DFT results

| formula | case | functional | remark | quadrupole coupling C_Q of ⁷¹Ga [MHz] |
|---|---|---|---|---|
| glassy InGaZnO4 | Ga atom (bonded to 6 O; to 5 O without the defect; 3.42 Å from the defect) at interstitial H (charge -1; as a hydroxyl; nearest metals Ga at 2.3 Å, In at 2.4 Å, Ga at 2.4 Å, Ga at 2.6 Å and In at 3.0 Å) | LAK on r2SCAN geometries | such values missed their lab check; a learned potential made the glass; metals trap two of the electrons, and in HSE06 such forms are almost never as stable as charge +1; includes a lasting rearrangement of the glass | -18.9 |